Within r²SCAN+SOC, a (1 1 0)-oriented In3Ir surface [Pnma] (slab thickness = 8.3 Å) is found to have a work function φ of 4.15 eV.